DFT results

A15 V3Ge (under uniaxial strain of -1% in the [001] direction) was studied in DFT (PBEsol), where its density of states within about 0.2 eV of the Fermi level equals 1.507 states/eV per atom, its energy relative to the unstrained cell equals -0.268 meV/atom and its uniaxial stress, positive in tension equals -1.001 GPa.